{"formula": "hydroxylated monoclinic HfO2(-111) with 2.3 × 10¹⁴ terminal and 2.3 × 10¹⁴ bridging OH cm⁻², after adsorbing 3.1 × 10¹⁴ HCl cm⁻²", "case": "reaction HCl(g) → HCl(surface, split or whole), 1.31 nm² cell", "xc": "RPBE//r2SCAN+rVV10", "remark": "not checked against measurements; a rebuilt layer, which a real surface needn't reach", "mean reaction energy between zero coverage and this coverage [eV]": -1.05, "average reaction energy from 1.5 per nm² to this coverage [eV]": -0.90}